First-principles data

At the HLE17 level, LuAlTa2O8 (space group P2/m) (remark: doubtful) shows a CBM effective mass of 1.23 mₑ.
According to PET-OMAD-S (machine-learned potential), Al₃Ru₆TaZr₂ (space group Cmmm) has an incompressibility of 203 GPa.
At the HSE level, V2Ni (space group Fmmm) (+2% biaxial strain in the (010) plane, other dimensions held) shows a density of states N(E) averaged over approximately EF ± 0.2 eV of 0.724 states/eV per atom, a ⟨vF⟩ of 4.320 10⁵ m/s, an E(ε) − E(0) of 14.22 meV/atom and a mean in-plane normal stress in the tension-positive convention of 8.992 GPa.
At the MS0 level, BaTl2As2 (space group R-3m) (remark: doubtful: it includes the strain energy of another functional's geometry) shows a ΔEf of -0.5 eV atom⁻¹.
According to HSE, Zn₄Ca₃BaGe₄ (space group C2/m) has a calculated VBM–CBM gap of 0.0 eV.
At the vdW-DF3-opt1 level, AgTl3P2Se2 (space group P-4m2) shows a volume of 28 Å^3/atom.
At the GGA-PBEsol level, BiIn₂SbS₆ (space group Pmn2₁) shows an aggregate compressional wave velocity VP of 3.327 km s⁻¹, a polycrystalline transverse sound velocity of 1.784 km s⁻¹ and a θD^el of 207.3 K.
According to TASK, NaAcSbH (space group P-6m2) has a calculated VBM–CBM gap of 1.6 eV.
As measured, ZnO (P63mc) has a band gap of 3.2 eV (bulk). According to rev-vdW-DF2, ZnO (space group P3m1) has a calculated direct band gap of 0.671 eV.
According to WC, CuAgV₄C₂ (space group P6̄m2) has a ΔEf of -0.3 eV atom⁻¹.
At the GGA-PBEsol level, Pb3ZnS2Se2 (space group R3m) (remark: doubtful: the cell is unstable against strain in DFT) shows a c11 of -88.41 GPa, a c12 of 210.4 GPa, a c13 of 39.04 GPa, a c33 of 75.52 GPa and a c44 of -95.50 GPa.
As measured, unstrained Sb2O3 (orthorhombic, Pccn) has an optical gap of 3.3 eV. At the DD-RSH-CAM level, Sb₂O₃ (space group P2₁/c) (-2.4% biaxial strain in the (010) plane) shows a calculated direct band gap of 4.069 eV.
According to HSE, AlAg₂NaCl₆ (space group R3) has a calculated direct band gap of 4.353 eV.
According to HSE, Hg₂CdTe₃ (space group I4̄m2) has a calculated direct band gap of 0.374 eV.
At the PET-MAD-S 1.6 (machine-learned potential) level, MgBaAsBr (space group P4/nmm) shows a ΔEf of -1.6 eV atom⁻¹.
At the HSE06+D3 level, F (space group R3̄m) (at 4 GPa) (remark: doubtful: two programs disagree under rVV10) shows a calculated direct band gap of 5.540 eV.
At the HSE level, Cu₂SrP₄ (space group I4/mmm) (remark: doubtful: it includes the strain energy of another functional's geometry) shows a ΔEf of -0.4 eV atom⁻¹.
At the LDA level, Al₂In₃P₃Sb₂ (space group R3m) shows a volume of 26 Å^3/atom.
According to r²SCAN, TaGe (space group P-6m2) has a bulk resistivity × MFP, basal plane of 11.71 10⁻¹⁶ Ω m² and an out-of-plane (c-axis) ρλ product of 12.52 10⁻¹⁶ Ω m².
At the PET-OMat-S (machine-learned potential) level, Al₂W₃MoTi₆ (space group I4mm) shows a polycrystalline transverse sound velocity of 2.079 km s⁻¹ and a θD^el of 276.4 K.
According to WC, MnTaBa₂O₆ (space group Fm3̄m) (remark: not the ground state) has a net magnetization of 0.4 μ_B/atom.
At the PBEsol+D3(BJ) level, LaHSe₂ (space group P2₁/m) shows a calculated direct band gap of 2.006 eV.
According to r²SCAN, Al₃In₂As₃P₂ (space group R3m) has a ΔEf of -0.5 eV atom⁻¹.
At the GGA-PBEsol level, In₂Cu₂Zn₂TiZr (space group P4̄m2) shows a volume of 16 Å^3/atom.